First-principles data

We ran rev-vdW-DF2 on solid Ru(C5Me5)(C5H7N2) (C5H7N2 has SMILES Cc1cc(C)[n-]n1) (molecular crystal, space group P212121, 4 formula units per primitive cell) and found that its mass per unit volume is 1.568 g/cm^3, its shortest of the three unit-cell edge lengths is 10.665 Å, its length of the second-longest crystallographic axis is 10.807 Å, its lattice constant along the longest cell axis is 12.183 Å and its lowest optical phonon frequency at q = 0 is 27 1/cm.

We ran r2SCAN+rVV10 on monoclinic (P21/c) HfO2 with Al on 6.25% of the cation sites, compensating vacancies on 1.56% of the O sites and uncompensated vacancies on 1.56% of the O sites (stress-free, one quasi-random Hf30Al2O62 cell) and found that its volumetric mass density is 9.786 g/cm^3 and its effective infrared-active mode frequency is 348 1/cm.

We ran r2SCAN+rVV10 on Gd,Ti-codoped polar orthorhombic (Pca2_1) Hf0.5Zr0.5O2 with Gd on 12.5% and Ti on 6.25% of the cation sites and compensating vacancies on 3.12% of the O sites (zero stress, one Hf13Zr13Gd4Ti2O62 special quasirandom structure (SQS)) (remark: the polar phase is strongly distorted) and found that its volumetric mass density is 7.974 g/cm^3 and its effective infrared-active mode frequency is 288 1/cm.

We ran r2SCAN+rVV10 on Pca2₁ Hf0.5Zr0.5O2 with 18.8% Al on cation sites, compensated by vacancies on 4.69% of O sites (zero stress, one Hf13Zr13Al6O61 special quasirandom structure (SQS)) and found that its volumetric mass density is 7.388 g/cm^3 and its effective infrared-active mode frequency is 313 1/cm.

We ran rev-vdW-DF2 on solid Mo(C2HF2N)(CO)5 (C2HF2N has SMILES [C-]#[N+]C(F)F) (molecular crystal, space group P-1, 2 formula units per primitive cell, hypothetical packing copied from the Cr analogue) and found that its mass per unit volume is 2.091 g/cm^3 and its lowest optical phonon frequency at q = 0 is 29 1/cm.

When monoclinic (P21/c) ZrO2 with Mg on 6.25% of the cation sites and compensating vacancies on 3.12% of the O sites (stress-free, one quasi-random Zr30Mg2O62 cell) is calculated with r2SCAN+rVV10, the volumetric mass density is 5.611 g/cm^3 and the effective infrared-active mode frequency is 350 1/cm.

We ran r2SCAN+rVV10 on tetragonal (P42/nmc) HfO2 with Lu on 6.25% of the cation sites and Nb on 6.25% of the cation sites (stress-free, one quasi-random Hf28Lu2Nb2O64 cell) (remark: the tetragonal cell is distorted, and is tetragonal only on average) and found that its volumetric mass density is 10.245 g/cm^3.

When Pca2₁ Hf0.75Zr0.25O2 (zero stress, one Hf24Zr8O64 special quasirandom structure (SQS)) is calculated with r2SCAN+rVV10, the volumetric mass density is 9.409 g/cm^3 and the effective infrared-active mode frequency is 311 1/cm.

We ran RPBE on rescaled r2SCAN cells on Ti35Al15N50, amorphous phase (without spin polarization) (remark: not checked against measurements; a learned potential made the glass) and found that its mass density (ρm) is 4.02 g/cm^3.

We ran r2SCAN+rVV10 on monoclinic HfO2 (P21/c) with 6.25% of its metal sites occupied by Sn and 3.12% of its O sites empty, the vacancies being uncompensated (zero stress, one Hf30Sn2O62 special quasirandom structure (SQS)) and found that its volumetric mass density is 10.006 g/cm^3 and its effective infrared-active mode frequency is 337 1/cm.

We ran r2SCAN+rVV10 on Si-doped tetragonal ZrO2 (P42/nmc) with 12.5% of the cation sites substituted (zero stress, one Zr28Si4O64 special quasirandom structure (SQS)) (remark: the tetragonal cell is distorted, and is tetragonal only on average) and found that its volumetric mass density is 5.740 g/cm^3 and its effective infrared-active mode frequency is 282 1/cm.

We ran r2SCAN+rVV10 on oxygen-deficient wurtzite ZnO (2.08% of O sites vacant, no charge compensation) (unstrained Zn48O47 supercell) and found that its volumetric mass density is 5.803 g/cm^3, its effective polar phonon frequency perpendicular to the c axis is 397 1/cm and its effective polar phonon frequency (∥ c) is 380 1/cm.